First-principles data

reaction of SiH₃Cl with SiH₄ to form Si₂H₆ and HCl in the gas phase; ωB97X-D3(BJ); first reactant's reacting Si–Cl bond length 2.05 Å; Mayer bond order in reactant 1 of the Si–Cl bond involved in the reaction 1.13; Hirshfeld partial charge on the Si atom of the first reactant 0.34 e; R_H–Si (reacting bond in reactant 2) 1.48 Å; Mayer bond order (MBO) of the reactive H–Si bond in the second reactant 0.96
homogeneous gas reaction in which RhCl(PF₃)₂ oxidatively adds SiH₂Cl₂ to afford Rh(SiH₂Cl)Cl₂(PF₃)₂; ωB97X-D3(BJ) (remark: a species has a lower, rearranged form); internuclear distance R(Si-Cl) of the ruptured bond in the reaction product 2.57 Å; MBO of the broken Si–Cl bond in the product 0.34; length of the new rhodium–silicon bond in the reaction product 2.32 Å; Mayer bond index for the Rh-Si bond formed in the product 0.83; length of the new rhodium–chlorine bond in the reaction product 2.32 Å; Mayer bond index for the Rh-Cl bond formed in the product 0.80
gas-phase reaction between SiHCl₃ and SiH₂ yielding the insertion product SiH₂ClSiHCl₂; ωB97X-D3(BJ); first reactant's reacting Si–Cl bond length 2.03 Å; Mayer bond order in reactant 1 of the Si–Cl bond involved in the reaction 1.22; Hirshfeld partial charge on the Si atom of the first reactant 0.35 e
the transition state of the gas-phase reaction MoCl5 + SiF(OSiH3)3 → MoCl4F + SiCl(OSiH3)3, doublet path; second reactant: a molecular model of a fluoride; surface modeled: silica; ωB97X-D3(BJ); d(Si–Cl) of the forming bond 2.38 Å; Mayer bond order of the forming Si-Cl bond 0.53